compound  symmetry  case  theory  remark  result  observed
orthorhombic perovskite KNbO₃  -  As on the O site (6-fold site), 1 in 18  DFT (PBEsol)  -  net magnetic moment of the simulation cell (spin only) 1 μ_B; largest single-site spin moment (m_max) 0.401 μ_B  -
HfZr₃Sb₂As₂  P3m1, No. 156  neutral O interstitial defect, 32-atom cell, from the pure elements  r2SCAN meta-GGA  doubtful  defect formation enthalpy ΔH_f -1.9 eV  -
(010)-oriented AgInZrTe₃ surface  P2₁/m, No. 11  4.1 Å film  mBEEF  -  E_vac − E_VBM 5.6 eV  -
Ga7AlSb8  Pmm2  neutral Al-on-Ga antisite (site 2 of 5), 32-atom cell  r2SCAN meta-GGA  -  avg. 1NN radial relaxation around the defect (+ outward, − inward) 0.010 angstrom; largest atomic shift in the host crystal 0.011 angstrom  -
MgSc₂SnO₆  P3̄m1, No. 164  -  HSE06 hybrid DFT  -  mean atomic volume 12 Å³ per atom  -
Fe₂Pd₇  Fmmm, No. 69  neutral Pd monovacancy (next to 4 Fe and 8 Pd), 27-atom cell  DFT (PBEsol)  -  avg. 1NN radial relaxation around the defect (+ outward, − inward) -0.058 angstrom; largest atomic shift in the host crystal 0.108 angstrom  -
Rb2AgNbSe4  Fddd  (100) surface, 7.5 Å film  PET-OMat-S (machine-learned potential)  -  E_surf 0.7 J m⁻²  -
CsTaP₂O₈  C2/m, No. 12  neutral Cs monovacancy, 48-atom cell, from the pure elements  mBEEF  doubtful: it includes the strain energy of another functional's geometry  defect formation enthalpy ΔH_f 6.8 eV  -
Y₂ZnMnO₆  C2/m, No. 12  Sb on the Mn site, 1 in 4  r²SCAN+rVV10  -  computed highest occupied to lowest unoccupied eigenvalue gap 0.693 eV  -
Ba₂Au₄Zn₃Ga  P4̄m2, No. 115  neutral antisite Au on the Zn sublattice (5-fold site), 30-atom cell  r2SCAN meta-GGA  -  avg. 1NN radial relaxation around the defect (+ outward, − inward) 0.200 angstrom; largest atomic shift in the host crystal 0.212 angstrom  -
In₂AsSb  C2/m, No. 12  -  HSEsol  -  DOS within ~0.2 eV of E_F 0.468 states/eV per atom  -
Ta4W5  P-3m1  -  r2SCAN meta-GGA  -  E_f -0.1 eV atom⁻¹  -
delta-Sb₂Te  -  Ti on the Sb site (site 2 of 3), 1 in 24  HSE12s  -  net magnetic moment of the simulation cell (spin only) 1.03 μ_B; largest single-site spin moment (m_max) 0.962 μ_B  -
MgCdZnSe₃  P3m1, No. 156  neutral Mg monovacancy, 54-atom cell  r2SCAN meta-GGA  doubtful: the moment doesn't fit the electron count, so bands are partly filled on this k-mesh  net magnetic moment of the simulation cell (spin only) 1.621 μ_B; largest single-site spin moment (m_max) 0.335 μ_B  -
(112̄0)-oriented In₃Al₂P₃Sb₂ surface  R3m, No. 160  4.2 Å film  r2SCAN meta-GGA  -  ⟨d_NN⟩ 2.478 angstrom; film thickness t from the outermost nuclear positions 3.330 angstrom; smallest interatomic separation 2.285 angstrom  -
SrFeSn₃  Fmm2, No. 42  -  r2SCAN meta-GGA  -  net spin moment 0.3 μB per atom  -
MgCdS2  Pna21  -  MS-PBEl  doubtful: it includes the strain energy of another functional's geometry  E_f -1.0 eV atom⁻¹  -
TiS₂I₂  P1̄, No. 2  2D sheet, 1 layer  HSE06+BSE  -  E_b (lowest direct exciton) 0.995 eV; lowest dipole-allowed exciton energy 1.042 eV  -
Mn₄Rh₄Co₃IrSi₄  P4̄3m, No. 215  -  DFT (PBEsol)  -  DOS within ~0.4 eV of E_F 0.463 states/eV per atom; spin polarisation in the vicinity of the Fermi level 12.23 %; largest single-site spin moment (m_max) 3.378 μ_B; energy relative to the composition-weighted average of MnRhCoSi and MnRhIrSi in their F4̄3m forms 0.628 meV/atom  -
FeCoPt₄Ni₂  I4/mmm, No. 139  -  DFT (PBEsol)  -  mean atomic volume 13 Å³ per atom  -
Li₄CdP₂  R3̄m, No. 166  -  HSE03  -  computed max. energy gap near E_F 1.064 eV; computed highest occupied to lowest unoccupied eigenvalue gap 1.064 eV  -
(110)-oriented Cs₂AgRhF₆ surface  Fm3̄m, No. 225  12.4 Å film  MS1  -  CBM depth below vacuum 3.7 eV  -
(110)-oriented Ti₅Ni₃ surface  P4/mmm, No. 123  8.4 Å film  HSE06 hybrid DFT  -  computed band-gap energy 0.0 eV  -
CaY2Cu6  P6/mmm  (10-10) surface, 6.3 Å film  r²SCAN+SOC  doubtful: it includes the strain energy of another functional's geometry  E_surf 1.4 J m⁻²  -
cassiterite (SnO₂)  -  (101) surface, 5.3 Å film  HSE06 hybrid DFT  -  E_surf 1.5 J m⁻²  -
Sr2ZnSi2O7  P-421m  Pb substituting for Si, 1 in 8  r²SCAN+rVV10  -  computed max. energy gap near E_F 2.759 eV; computed highest occupied to lowest unoccupied eigenvalue gap 2.759 eV  -
SnGe₃Si  Cm, No. 8  -  r2SCAN meta-GGA  -  a 13.59 angstrom; b-axis lattice constant 4.103 angstrom; c-axis length 10.05 angstrom  -
(100)-oriented MgCd₂O₃ surface  Cmc2₁, No. 36  15.8 Å film  r²SCAN+D3(BJ)  -  E_vac − E_VBM 6.0 eV  -
NbV₅Fe₂  I4/mmm, No. 139  -  OFR2  doubtful: it includes the strain energy of another functional's geometry  energy relative to the composition-weighted average of Nb₃Fe and V₃Fe in their P4/mmm forms 61.88 meV/atom  -
Sn₃Se₂S₄  Cm, No. 8  -  r²SCAN+D3(BJ)  -  density 4.918 g cm⁻³; ⟨d_NN⟩ 2.602 angstrom; a 36.38 angstrom; b-axis lattice constant 3.719 angstrom; c-axis length 6.426 angstrom; conventional unit-cell parameter β 93.67 degrees  -
(001)-oriented Au₃In₂Bi₂ surface  C2/m, No. 12  17.2 Å film  optB88-vdW  -  DOS within ~0.2 eV of E_F 0.376 states/eV per atom  -
beta-Si₃N₄  P6₃/m, No. 176  -  HSE06 hybrid DFT  -  a 7.594 angstrom; c-axis length 2.901 angstrom; density 3.216 g cm⁻³; ⟨d_NN⟩ 1.729 angstrom; average bond length from Si to its 4 closest atoms 1.731 angstrom  a = 7.606 Å (β), density = 3.1 g/cm³ (β, ceramic, hot-pressed)